Simulation summary

Compound  Space group  System  Functional  Remark  Result
Os  P6₃/mmc  silicon impurity atoms dissolved  RPBE on r²SCAN geometries  the same calculation in r2SCAN missed its lab check on differences between solutes  equilibrium Ea for diffusion via vacancies, from the ground-state site 4.99 eV
gaseous CH3C≡CH⁺  -  doublet, cation of: propyne  ωB97X-D3(BJ)  -  vibrational zero-point energy 1.430 eV; lowest normal-mode frequency (harmonic) 293 1/cm; ω_max (harmonic) 3363 1/cm
first transition state in the aqueous cleavage of the Si-O bond of Si(CH3)2(OH)-OH (a cluster model of a low-k organosilicate) by F⁻  -  3 further explicit waters, etchant at 1 mol/L, associative path; at this point: Si-F forms  B3LYP-D4/C-PCM  -  Si–O_LG distance (LG: leaving group) 1.697 angstrom; modulus of the imaginary frequency ωi 147 1/cm; d(Si–F) of the forming bond 2.254 angstrom; forming bond–leaving group bond angle 77 deg
bixbyite In₂O₃  Ia3̄  C–C defect pair (C_O–C_O), charge +2, atom: In with 4 O at 2.10 to 2.15 Å and 2 C at 2.27 Å, 2.3 Å from the defect  DFT-r2SCAN  -  net Bader charge on In in the ground state 1.79 e; Δq_Bader(In) relative to the pristine bulk -0.14 e
gaseous RhHF2  -  -  r²SCAN-D4//PBE0-D3(BJ)  -  open-shell broken-symmetry singlet energy relative to the triplet 31.3 kJ/mol
amorphous InGaZnO4 of low density (4.75 g/cm³)  -  In atom (neighbours O at 2.04, 2.09 and 2.18 Å; nearest metal Zn at 2.77 Å; 3.41 Å from the defect) with the most spin in its sphere at an O vacancy holding one H (charge 0; as H on metal; the missing O was bonded to 2 In and 1 Ga; nearest metals Ga at 1.7 Å, In at 1.9 Å, Ga at 3.3 Å, In at 3.4 Å and Zn at 3.7 Å)  DFT-r2SCAN  not checked against measurements; a learned potential made the glass; this method's Ga and In couplings were 30 to 70% too small in two measured radicals; the isotropic part lacks core polarization; this form is never the stable one in HSE06  isotropic hyperfine constant A_iso of ¹¹⁵In 6511 MHz; principal ¹¹⁵In hyperfine coupling constant of least magnitude 6406 MHz; principal ¹¹⁵In hyperfine coupling constant of intermediate magnitude 6407 MHz; largest-magnitude principal value of the ¹¹⁵In hyperfine tensor 6719 MHz
interstitial oxygen in amorphous indium gallium oxide (In:Ga = 2:1)  -  charge 0, as a peroxide ion, with O bonded to In at 2.10 Å, In at 2.12 Å, and O bonded to In at 2.27 Å, In at 2.33 Å  DFT-r2SCAN  a learned potential made the glass  length of the O-O bond 1.460 angstrom; ω_max of the defect (harmonic, host fixed) 940 1/cm; average partial charge of that oxygen from Bader analysis -0.70 e
bare TiN(100)  -  reaction [C5H7O2]* + WCl5 → Cl* + [C5H7O2]WCl4* at a full inhibitor layer of acetylacetone (enol) (bound by Hacac → C5H7O2* + ½ H2; 3.4 per nm²), 1.78 nm² cell, gas at 10 Pa  transition-state theory on r²SCAN+rVV10  not checked against measurements; each molecule is taken to wait as the bound ion; the adsorbed precursor is ionized, so this holds only at about one per cell; with estimated vibrations  activation energy for reaction out of the adsorbed state from the Arrhenius equation at 400 °C 2.05 eV; log₁₀ of the Arrhenius prefactor for the surface reaction starting from the adsorbed state, in s⁻¹, at 400 °C 10.6; decadic logarithm of the rate coefficient in s⁻¹ for reaction out of the adsorbed state at 400 °C -4.7; log₁₀ of the forward reaction rate per surface site (s⁻¹) at 400 °C, back reaction ignored -5.4
adsorbed atomic nitrogen on the pristine β-Si₃N₄(0001) surface  -  coverage 0.67 per nm²  r²SCAN+rVV10  not checked against measurements; the surface is metastable, as it has a lower form  electronic adsorption energy ΔE_ads, exothermic negative -3.55 eV; ΔE_ads relative to ½ N₂(g) 1.24 eV
gaseous WH3  -  name: tungsten trihydride  CCSD(T)//ωB97X-D3(BJ)  not checked against measurements  vertical IE 8.67 eV; VEA 0.49 eV; AEA 0.94 eV; VDE of the anion 1.51 eV
alpha-quartz SiO₂  P3₂21  F–As defect pair (Fᵢ–As_Si), charge +1, spin 1/2, about C1 symmetry, nucleus: As with 4 O at 1.68 to 1.69 Å, part of the defect, 2.35 Å from the atom with the most spin  PBEsol on HSE06 geometries  -  CQ(⁷⁵As) 30.3 MHz; Voronoi spin population of the atom -0.003 electrons
wurtzite GaN alloyed with Mg and Nb at 33.3% and 16.7% of the cation sites, respectively  -  stress-free, one quasi-random Ga24Mg16Nb8N48 cell, single domain  DFT-HSE06  not checked against measurements  C11 260 GPa; C12 116 GPa; C13 96 GPa; C33 202 GPa; C44 75 GPa